Calculated properties

formula, case, method, remark, thermochemical threshold energy at 0 K [eV]
the gas-phase dissociative electron attachment e⁻ + CrCl → Cr + Cl⁻, -, ωB97M-V//ωB97X-D3(BJ), not checked against measurements, 0.33
the gas-phase dissociative electron attachment e⁻ + GaF3(CO) → GaF2(CO) + F⁻, -, ωB97M-V//ωB97X-D3(BJ), not checked against measurements, 2.02
gas-phase ion-pair formation e⁻ + Rh(acac)(CO) → Rh(acac)⁻ + CO⁺ + e⁻, acac: acetylacetonato, ωB97M-V//ωB97X-D3(BJ), not checked against measurements; a ground state's spin is unsure; spin-contaminated, 15.69
gas-phase dissociative electron attachment e⁻ + InMe2(NHtBu) → InMe(NHtBu) + CH3⁻, -, ωB97M-V//ωB97X-D3(BJ), not checked against measurements, 2.72
the gas-phase dissociative electron attachment e⁻ + SiOFBr → SiFBr⁻ + O, -, PBE0-D3(BJ)//ωB97X-D3(BJ), not checked against measurements, 4.21
dissociative attachment process e + PH(OH) → H + P(OH)⁻ in the gas phase, -, r²SCAN-D4//ωB97X-D3(BJ), not checked against measurements, 2.54
the gas-phase ion-pair formation e⁻ + OsOCl2 → OsOCl⁺ + Cl⁻ + e⁻, -, CCSD(T)//ωB97X-D3(BJ), not checked against measurements; some of this molecule's thresholds have a large triples correction; a ground state's spin is unsure, 9.53
gas-phase dissociative ionization e⁻ + Ir(dmae) → Ir⁺ + dmae + 2 e⁻, dmae: 2-dimethylaminoethoxo, r²SCAN-D4//ωB97X-D3(BJ), not checked against measurements; a ground state's spin is unsure, 12.09
gas-phase dissociative electron attachment e⁻ + SiCpCl3 → SiCpCl2⁻ + Cl, -, PBE0-D3(BJ)//ωB97X-D3(BJ), not checked against measurements, 2.12
dissociation of gas-phase CH₃CCl₃ on electron capture into neutral H and a loose fragment complex of overall formula CCl₃CH₂⁻, "parent molecule: 1,1,1-trichloroethane", CCSD(T)//ωB97X-D3(BJ), not checked against measurements, 0.90
gas-phase DEA pathway from C₂F₃I to the fragment anion CF₂⁻ and its neutral counterpart CFI, parent molecule: trifluoroiodoethylene, r²SCAN-D4//ωB97X-D3(BJ), not checked against measurements, 3.41
electron-induced dipolar dissociation of gaseous AlF₂I into I⁻ and AlF₂⁺, -, ωB97M-V//ωB97X-D3(BJ), not checked against measurements, 9.11
loss of O⁻ from Co(O)H on gas-phase electron attachment to leave neutral CoH, -, CCSD(T)//ωB97X-D3(BJ), not checked against measurements; some of this molecule's thresholds have a large triples correction; spin-contaminated, 2.89
fragmentation of gaseous Li(O₂CH) into Li⁻ and O₂CH upon electron attachment, -, B2GP-PLYP-D3(BJ)//ωB97X-D3(BJ), not checked against measurements, 5.00
the gas-phase dissociative electron attachment e⁻ + Hf(OMe)3 → Hf(OMe)2 + OCH3⁻, -, B2GP-PLYP-D3(BJ)//ωB97X-D3(BJ), not checked against measurements, 3.38
loss of Cl⁻ from IrOCl₂ on gas-phase electron attachment to leave neutral IrOCl, -, B2GP-PLYP-D3(BJ)//ωB97X-D3(BJ), not checked against measurements, -0.61
"process e⁻ + InBr₃(CO) → InBr₃⁻ + CO (DEA, gas phase)", -, ωB97M-V//ωB97X-D3(BJ), not checked against measurements, -2.14
the gas-phase dissociative ionization e⁻ + Mo(PF3)4 → Mo(PF3)3⁺ + PF3 + 2 e⁻, -, r²SCAN-D4//ωB97X-D3(BJ), not checked against measurements, 9.67
gas-phase ion-pair formation e⁻ + ZnH(OMe) → Zn(OMe)⁺ + H⁻ + e⁻, -, ωB97M-V//ωB97X-D3(BJ), not checked against measurements, 11.13
dissociative attachment process e + AlH(SiH₃) → H + Al(SiH₃)⁻ in the gas phase, -, ωB97M-V//ωB97X-D3(BJ), not checked against measurements, 1.47
the gas-phase dissociative ionization e⁻ + HfCl(OH)3 → Hf(OH)3⁺ + Cl + 2 e⁻, -, B2GP-PLYP-D3(BJ)//ωB97X-D3(BJ), not checked against measurements, 11.80
gas-phase dissociative ionization e⁻ + ZnH(vinyl) → Zn(vinyl) + H⁺ + 2 e⁻, -, ωB97M-V//ωB97X-D3(BJ), not checked against measurements, 16.89
gas-phase dissociative electron attachment e⁻ + Nb(NtBu)(NEt2) → Nb(NEt2) + NtBu⁻, -, r²SCAN-D4//ωB97X-D3(BJ), not checked against measurements; a ground state's spin is unsure, 4.66
the gas-phase dissociative electron attachment e⁻ + AlHMeCl → AlHMe⁻ + Cl, -, B2GP-PLYP-D3(BJ)//ωB97X-D3(BJ), not checked against measurements, 4.35